[GGA-PBEsol] monoclinic YH2S2Cl (P2_1/m, #11): formation energy = -1.22 eV per atom
[LDA] tetragonal MgZn3Zr4Rh4 (I4mm, #107) (remark: doubtful: it includes the strain energy of another functional's geometry): formation energy = -0.50 eV per atom
[rev-vdW-DF2] monoclinic Cd5ZnSe4Te2 (Cm, #8): formation energy = -0.51 eV per atom
[optB88-vdW] monoclinic Au2Cu2In (C2/m, #12) (remark: doubtful: it includes the strain energy of another functional's geometry): formation energy = -0.05 eV per atom
[LDA] monoclinic GeSn2Se6 (C2/m, #12) (remark: doubtful: it includes the strain energy of another functional's geometry): formation energy = -0.25 eV per atom
[GGA-PBEsol] cubic LiCa4P3N6 (Im-3m, #229): formation energy = -0.53 eV per atom
[r²SCAN] rhombohedral Sc2InBN4 (R3m, #160): formation energy = -0.60 eV per atom
[GGA-PBEsol] monoclinic CaLaMg4As4 (C2/m, #12): formation energy = -0.93 eV per atom
[SevenNet-l3i5 (machine-learned potential)] Nb2TaMo4 (R3m): formation energy = -0.13 eV per atom
[SCAN] trigonal ZrW2Mo2C5 (P3m1, #156): formation energy = -0.10 eV per atom
[PET-OMAD-S (machine-learned potential)] monoclinic InGa3N3As (Cm, #8): formation energy = -0.24 eV per atom
[GGA-PBEsol] tetragonal In2Au4AsBi (I4/mmm, #139): formation energy = -0.01 eV per atom